LuScPCl [R3m] was studied in MACE-MPA-0 (machine-learned potential) (remark: doubtful: it relaxed to a cell whose proportions differ from the given one's by over 8%), where its formation energy equals -1.52 eV per atom.